{"compound": "*CH2C(O)CC(C)O → *CHC(O)CC(C)O + *H over Mo(321)", "method": "rev-vdW-DF2", "remark": "not checked against measurements", "reaction energy (each species adsorbed separately) [eV]": -0.58}